Calculated properties

Compound, Space group, System, Functional, Nearest-neighbor Cd-N distance (charge state 0) [Å], "Cd off-site displacement, q = 0 [Å]", Nearest-neighbor Cd-N distance (charge state -1) [Å], "Cd off-site displacement, q = -1 [Å]"
Al7InN8, Cm, "substitutional Cd on the Al site, atomically ordered alloy, substitution at the 2a Wyckoff site, 4 neighbouring N atoms, average site–N distance 1.91 Å", DFT-HSE06, 2.16, 0.06, 2.18, 0.04